Computed values

Task: estimate the HSE result for the Vac_O–Vac_O center in baddeleyite (zirconia) (charge +1, spin 1/2, on the O site with 4 Zr at a mean 2.21 Å and the O site with 3 Zr at a mean 2.09 Å, about C1 symmetry, nucleus: Zr with 5 O at 2.03 to 2.23 Å, 3.47 Å from the atom with the most spin) (remark: not checked against measurements).
Answer: quadrupole interaction constant eQV_zz/h for zirconium-91 -47.7 MHz and η_EFG 0.78